Computed values

W_Hf near the a-HfO₂/monolayer WSe₂ interface, distance to interface 1 = 2.7 Å, in a-HfO₂, O coordination number 7 by HSE06+D3(BJ) (remark: one site in one model; this method missed its lab check) → vertical level for charge +2 → +1 above the VBM of monolayer WSe₂ 1.60 eV, energy gained by relaxing the defect in charge state +1 from the geometry of charge state +2 1.03 eV, vertical level for charge +1 → +2 above the VBM of monolayer WSe₂ -0.43 eV, energy gained by relaxing the defect in charge state +2 from the geometry of charge state +1 1.01 eV, ΔQ = (Σ mi ΔR_i²)^½ between charge states +2 and +1 4.3 amu^½ Å